{"formula": "ScRu–ZnO(0001) interface", "xc": "DFT-r2SCAN", "γ_int [J m-2]": -3.27}
{"formula": "YC2–BP(001) interface", "xc": "DFT-r2SCAN", "γ_int [J m-2]": -0.04}
{"formula": "ErAu2–4H-SiC(000-1) interface", "xc": "DFT-r2SCAN", "γ_int [J m-2]": 1.85}
{"formula": "Tl on β-Ga2O3(100)", "xc": "DFT-r2SCAN", "γ_int [J m-2]": 0.89}
{"formula": "YIn3–ZnO(10-10) interface", "xc": "DFT-r2SCAN", "γ_int [J m-2]": -1.60}
{"formula": "Ti2AlN–AlGaN2(000-1) interface", "xc": "DFT-r2SCAN", "γ_int [J m-2]": -2.07}
{"formula": "LaRh2–Si(001) interface", "xc": "DFT-r2SCAN", "γ_int [J m-2]": -0.96}
{"formula": "Ti5Si3–AlP(001) interface", "xc": "DFT-r2SCAN", "γ_int [J m-2]": 0.77}